Calculated properties

When TaPd₂Cu (Fmmm, orthorhombic) is calculated with DFT-PBEsol (remark: doubtful: it relaxed to a cell whose proportions differ from the given one's by over 8%), the density of states within about 0.4 eV of the Fermi energy is 0.525 states/eV per atom.